| Formula | Symmetry | Case | Theory | Remark | Ionization potential (IP) [eV] | experiment |
|---|---|---|---|---|---|---|
| ordered Cd$_{0.5}$Zn$_{0.5}$Se | P3m1 | (11$\bar{2}$0) surface, 8.4 Å film | PBE | - | 5.8 | - |
| Cd$_{2}$HgSeTe$_{2}$ | P3m1 | (11$\bar{2}$0) surface, 9.0 Å film | LDA | - | 5.5 | - |
| InGaTe5 | I-4 | (100) surface, 4.0 Å film | PBEsol | - | 4.9 | - |
| SiO$_{2}$ | I4$_{1}$/amd | (100) surface, 5.3 Å film | PBEsol | - | 6.8 | SiO2 (amorphous): ionisation energy = 9.4 eV |
| ordered GaP$_{0.2}$As$_{0.8}$ | R3m | (11$\bar{2}$0) surface, 6.0 Å film | PBE | - | 5.1 | - |
| marcasite-type OsP$_{2}$ | - | (010) surface, 17.7 Å film | revTPSS | - | 5.5 | - |
| Zn2SiO4 | I-42d | (110) surface, 5.0 Å film | PBEsol | - | 7.6 | - |
| hafnium oxide HfO$_{2}$ | Pca2$_{1}$ | (100) surface, 10.4 Å film | AM05 | - | 7.0 | - |
| magnesium cadmium chloride MgCd$_{2}$Cl$_{6}$ | P$\bar{3}$1m | nanosheet, 1 layer | r2SCAN+D3(BJ) | - | 8.3 | - |
| wurtzite AlAs | P6$_{3}$mc | (10$\bar{1}$0) surface, 6.9 Å film | SCAN | - | 5.6 | AlAs (F-43m): ionisation energy = 6 eV |
| FeAsS | P2$_{1}$/c | (010) surface, 5.6 Å film | r2SCAN+rVV10 | doubtful | 5.2 | - |
| orthorhombic ZnSiN$_{2}$ | Pna2$_{1}$ | (010) surface, 9.4 Å film | PBEsol | - | 6.1 | - |